First-principles data

Q: What does r²SCAN give for ScBa₂NbO₆ [P4/mmm] (+0.8% biaxial strain in the (001) plane)?
A: The calculated band gap is 0.9 eV.